Simulation summary

formula; system; functional; remark; ground-state Bader charge of Cu [e]; Cu Bader charge (core-hole state, incl. hole charge) [e]
uncovered (111) face of copper; "surface Cu atom (bonded to 9 Cu, and to I of the adsorbate; 0.1 Å above the adsorbate-free surface's top heavy atom) beside intact adsorbed HI, 1.14 nm⁻² coverage"; r2SCAN on r2SCAN+rVV10 geometries; at best metastable, as a reacted form is lower; 0.03; 0.53